First-principles data

compound, symmetry, system, method, remark, result, measured
ScRh2Ni, P4/mmm, -, BEEF-vdW, -, computed band gap 0.00 eV, -
InGa2AlO6, R-3, +1.5% biaxial strain in the (0001) plane, r2SCAN+D3(BJ)-ATM, without LO-TO splitting, top optical phonon 681 cm-1, -
Sr2AgGa, P4/mmm, -, GGA-PBEsol, -, computed band gap 0.00 eV, -
CrPt2Pd, P4/mmm, -, r²SCAN, -, volume 14.7 Å³/atom, -
Pb4SSeTe2, R3m, -, HLE17, -, computed smallest direct gap 1.238 eV, -
NbRh2Al3, P4/mmm, +1% biaxial strain in the (001) plane, HSE06, -, computed band gap 0.00 eV, -
TaZnGaAl, I-4m2, -, SCAN, doubtful: it includes the strain energy of another functional's geometry, energy of formation -0.19 eV/atom, -
Ba2SrNSb, P4/mmm, -, r²SCAN, without LO-TO splitting, top optical phonon 137 cm-1, -
rhombohedral LaAlO3, R-3c, -, GGA-PBEsol, -, computed smallest direct gap 3.967 eV, band gap = 5.6 eV (perovskite)
full-Heusler HfPd2Sn, -, -, HISS+SOC, without LO-TO splitting, top optical phonon 148 cm-1, -
Pb5Se7, C2/m, -, LDA, -, density of states within about 0.4 eV of the Fermi level 0.488 states/eV per atom, -
Mg3ZnS2SeTe, Pm, -, AM05, doubtful: it includes the strain energy of another functional's geometry, energy of mixing from Zn4S2SeTe and Mg4S2SeTe in the Pm structure -18.98 meV/atom, -
Na2LiTaSSe3, Cm, -, r²SCAN, doubtful, hole mass (harmonic mean over directions) 3.331 m_e, -
HfAu2In, Fm-3m, -, HISS, without LO-TO splitting, top optical phonon 129 cm-1, -
Ga2SiTe, I-42d, -, GGA-PBEsol, doubtful, mean electron mass 0.16 m_e, -
scheelite-type lead molybdate, -, -, PET-OMAD-S (machine-learned potential), -, bulk modulus 70 GPa, bulk modulus = 71 GPa (from elastic constants)